With PBEsol on HSE06 geometries, we obtain for the complex formed by hafnium-site yttrium and hafnium-site yttrium (Y$_\text{Hf}$–Y$_\text{Hf}$) in polar orthorhombic HfO$_{2}$ (Pca2$_{1}$, #29) (charge -1, spin 1/2, about C1 symmetry, nucleus: O with 2 Hf at 2.05 to 2.09 Å and 2 Y at 2.19 to 3.02 Å, 2.67 Å from the atom with the most spin) (remark: this charge is never the stable one; the electron may be partly the host's own) an isotropic ¹⁷O hyperfine coupling a of -7.08 MHz, an axial ¹⁷O hyperfine coupling b (A∥ = a + 2b) of -13.4 MHz, a quadrupole coupling eQVzz/h of ¹⁷O of 1.78 MHz and a net spin on the atom (in its Voronoi cell) of 0.086 electrons. Calculations on zirconium-site technetium (Tc$_\text{Zr}$) in monoclinic ZrO$_{2}$ (P2$_{1}$/c, #14) (charge -3, spin 1, about C1 symmetry, nucleus: O with 1 Tc at 2.07 Å and 3 Zr at 2.09 to 2.25 Å, 2.07 Å from the atom with the most spin) with HSE06 (remark: this charge is never the stable one; the ground state is unsure) yield an isotropic ¹⁷O hyperfine coupling a of -4.88 MHz, an axial ¹⁷O hyperfine coupling b (A∥ = a + 2b) of 2.49 MHz, a quadrupole coupling eQVzz/h of ¹⁷O of -1.76 MHz, a field-gradient asymmetry η of 0.25, a net spin on the atom (in its Voronoi cell) of 0.060 electrons and a net s spin on the atom (in its PAW sphere) of 0.001 electrons. Calculations on the complex formed by aluminum-site hafnium and aluminum-site hafnium (Hf$_\text{Al}$–Hf$_\text{Al}$) in corundum (Al$_{2}$O$_{3}$) (charge 0, spin 1, about Ci symmetry, nucleus: O with 2 Al at 1.77 to 1.86 Å and 2 Hf at 2.07 to 2.11 Å, 2.07 Å from the atom with the most spin, mean of 2 alike) with r²SCAN on HSE06 geometries (remark: the ground state is unsure; in a test radical the isotropic part was over 25% off the all-electron value) yield an isotropic ¹⁷O hyperfine coupling a of -2.69 MHz and an axial ¹⁷O hyperfine coupling b (A∥ = a + 2b) of 2.31 MHz. Calculations on the complex formed by gallium-site tin and gallium-site lithium (Sn$_\text{Ga}$–Li$_\text{Ga}$) in monoclinic Ga$_{2}$O$_{3}$ (charge 0, spin 1/2, on the Ga site with 6 O at a mean 2.00 Å and the Ga site with 6 O at a mean 2.00 Å, about C1 symmetry, nucleus: O with 2 Ga at 1.80 Å and 1 Li at 1.97 Å, 2.91 Å from the atom with the most spin) with DD-PBE0 on HSE06 geometries yield an isotropic ¹⁷O hyperfine coupling a of -8.86 MHz, an axial ¹⁷O hyperfine coupling b (A∥ = a + 2b) of -5.52 MHz, a quadrupole coupling eQVzz/h of ¹⁷O of 5.77 MHz and a net spin on the atom (in its Voronoi cell) of 0.030 electrons.